Computed values

formula  space group  case  theory  result
orthorhombic In6TaVO8 (indium tantalum vanadium oxide)  Pmm2, orthorhombic  under biaxial strain of -0.8% in the (001) plane  r²SCAN  strain energy E_s 0.567 meV/atom; mean biaxial stress (tension positive) -0.527 GPa
tetragonal SrCuS2 (strontium copper sulfide)  P4/mmm, tetragonal  -  MS-B86bl  heat of formation -1.00 eV/atom